{"compound": "Pb5CdSe3Te3", "space_group": "P1", "system": "Sb substituting for Te (next to 1 Cd and 5 Pb), 1 in 6", "method": "PET-OMAD-S (machine-learned potential)", "energy of substitution [eV]": 1.07}
{"compound": "C5MoSi3Ti", "space_group": "P3m1", "method": "r²SCAN", "a-axis lattice constant [angstrom]": 3.134, "lattice constant c [angstrom]": 13.41}
{"compound": "CdI4S8Sb6", "space_group": "P-1", "method": "PBEsol", "remark": "doubtful: this method may have relaxed the cell to another structure than the given one", "a-axis lattice constant [angstrom]": 8.152, "b-axis length [angstrom]": 8.794, "lattice constant c [angstrom]": 8.833}
{"compound": "Pt3TeSe5", "space_group": "R3", "system": "sheet, 1 layer", "method": "mBEEF", "calculated VBM–CBM gap [eV]": 1.41}
{"compound": "CoRh8", "space_group": "I4/mmm", "system": "(100) surface plane, 8.0 Å thick film", "method": "HSE06", "remark": "not the ground state; doubtful: the run may have ended in a false, metastable or unconverged electronic or spin state", "E_vac − EF [eV]": 4.47}
{"compound": "Co3Ni2Pt", "system": "(100) film, film thickness ~11 Å, plane indexed on the ordered lattice", "method": "PBEsol+DMFT", "long-time d-shell moment in the paramagnet (maximum over sites) [μB]": 1.483, "largest instantaneous d-shell magnetic moment [μB]": 1.854, "quasiparticle mass enhancement": 2.880}
{"compound": "BaSr2Au3Zn6Ga3", "space_group": "Fmm2", "method": "r²SCAN", "electronic density of states near the Fermi level (within about 0.4 eV) [states/eV per atom]": 0.439, "ΔH_mix relative to BaAuZn2Ga (I4mm) and SrAuZn2Ga (I4mm) [meV per atom]": 1.679}
{"compound": "As2CoLa", "space_group": "P4/nmm", "system": "neutral Co-site vacancy, 32-atom supercell, referenced to the pure elements", "method": "MACE-MPA-0 (machine-learned potential)", "formation enthalpy [eV]": 0.57}
{"compound": "HfZr3S8", "space_group": "R-3m", "method": "LDA", "remark": "doubtful: it includes the strain energy of another functional's geometry", "ΔH_mix relative to HfS2 (R-3m) and ZrS2 (R-3m) [meV per atom]": 0.558}
{"compound": "CuNbRu2Ta2", "space_group": "P4mm", "system": "(110) surface plane, 6.4 Å thick film", "method": "HSE06", "E_vac − EF [eV]": 4.44}
{"compound": "CuC4N2H4Cl2", "system": "neutral C-on-N antisite in a sheet, 26-atom cell", "method": "r²SCAN", "vertical distance between the top and bottom atoms [angstrom]": 3.997, "average outward displacement of the defect's nearest neighbors [angstrom]": 0.014, "maximum host-atom displacement Δr_max [angstrom]": 0.355}
{"compound": "Br2Cl2Hf", "space_group": "P2/c", "system": "substitutional Bi impurity at the Hf site, 1 of 6 replaced", "method": "r2SCAN+rVV10", "net spin magnetisation per cell [μB]": 1, "max. atomic spin moment ms [μB]": 0.174}
{"compound": "AuIr5Zn6", "space_group": "Immm", "system": "neutral Au antisite on the Ir site (site 1 of 3), 24 atoms per supercell", "method": "r²SCAN", "electronic density of states near the Fermi level (within about 0.4 eV) [states/eV per atom]": 0.342}
{"compound": "AlAs4BGa2", "space_group": "R3m", "system": "(11-20) surface plane, 7.7 Å thick film", "method": "BEEF-vdW", "ionisation energy [eV]": 5.33}
{"compound": "Hf3N6NbTa2", "space_group": "P3m1", "system": "substitutional C impurity at the N site (site 4 of 6), 1 of 24 replaced", "method": "HSE06", "electronic density of states near the Fermi level (within about 0.4 eV) [states/eV per atom]": 0.208}
{"compound": "MnFe3Co", "space_group": "Cm", "method": "PBEsol", "incompressibility [GPa]": 214}
{"compound": "STeW", "space_group": "P-6m2", "system": "neutral H at an interstitial site, 24 atoms per supercell", "method": "MGGAC", "calculated gap between the highest occupied and lowest unoccupied levels [eV]": 0.000}
{"compound": "Cl2MnO2Sn2", "system": "substitutional Te impurity at the Cl site in a sheet, 1 of 10 replaced", "method": "HSE06", "remark": "not the ground state", "ionisation energy [eV]": 5.50}
{"compound": "SnTe4Zr", "space_group": "P2/m", "system": "sheet, 1-layer", "method": "LDA", "energy of cleavage [J/m^2]": 0.32}
{"compound": "AsNb", "space_group": "I41md", "system": "substitutional In impurity at the Nb site, 1 of 18 replaced", "method": "HSE06", "calculated gap between the highest occupied and lowest unoccupied levels [eV]": 0.000}
{"compound": "Fr2RbGaF6", "space_group": "Fm-3m", "system": "Al substituting for Ga, 1 in 4", "method": "r2SCAN+D3(BJ)-ATM", "energy of substitution [eV]": -3.65}
{"compound": "Au2Cu16Pt3Zn3", "space_group": "P1", "system": "mid pair", "method": "r²SCAN", "remark": "doubtful: the reference from which the result counts may be unsound", "energy change ΔE on forming the pair from isolated defects [eV]": -0.113}
{"compound": "Fe3Co2Ni", "space_group": "P4mm", "system": "(110) surface, 5.2 Å film", "method": "HSE06", "electronic density of states near the Fermi level (within about 0.2 eV) [states/eV per atom]": 0.217, "electron spin polarization in an energy window around EF [%]": 17.16, "max. atomic spin moment ms [μB]": 3.325}
{"compound": "MgMnAu2", "space_group": "Fm-3m", "system": "(110) surface, 4.5 Å film", "method": "PBEsol+SOC", "calculated VBM–CBM gap [eV]": 0.00}
{"compound": "Al2Co8MoNb", "space_group": "P3m1", "system": "neutral Mo antisite on the Al site (next to 3 Al, 12 Co and 1 Mo), 36 atoms per supercell", "method": "PBEsol", "electronic density of states near the Fermi level (within about 0.4 eV) [states/eV per atom]": 1.346, "electron spin polarization in an energy window around EF [%]": -5.71, "max. atomic spin moment ms [μB]": 0.774}
{"compound": "ClOSc", "system": "substitutional Te impurity at the Cl site in a sheet, 1 of 8 replaced", "method": "mTASK", "net spin magnetisation per cell [μB]": 1, "max. atomic spin moment ms [μB]": 0.521}
{"compound": "IrLa6P2Se3", "space_group": "P-1", "system": "substitutional Cl impurity at the Se site (site 2 of 2), 1 of 9 replaced", "method": "r2SCAN+SOC", "remark": "doubtful: it includes the strain energy of another functional's geometry", "energy of substitution [eV]": 0.38}
{"compound": "K5F4Cl", "space_group": "R-3m", "method": "HSE06", "calculated widest band gap in the vicinity of the Fermi level [eV]": 6.075, "calculated gap between the highest occupied and lowest unoccupied levels [eV]": 6.075}
{"compound": "CaH4O6Se", "space_group": "C2/c", "system": "neutral O-site vacancy (next to 2 H), 24 atoms per supercell", "method": "HSE06", "calculated widest band gap in the vicinity of the Fermi level [eV]": 6.568, "calculated gap between the highest occupied and lowest unoccupied levels [eV]": 6.568}
{"compound": "GaIn3N4", "space_group": "P-4m2", "system": "substitutional Pb impurity at the Ga site, 1 of 8 replaced", "method": "PBEsol", "remark": "doubtful: the moment doesn't fit the electron count, so bands are partly filled on this k-mesh", "net spin magnetisation per cell [μB]": 0.750, "max. atomic spin moment ms [μB]": 0.087}
{"compound": "C15 Cr2Nb", "method": "rev-vdW-DF2", "electronic density of states near the Fermi level (within about 0.4 eV) [states/eV per atom]": 1.137}
{"compound": "Au4Cu2Sr3", "space_group": "C2/m", "system": "neutral Cu-site vacancy, 27 atoms per supercell", "method": "mBEEF", "electronic density of states near the Fermi level (within about 0.4 eV) [states/eV per atom]": 0.379}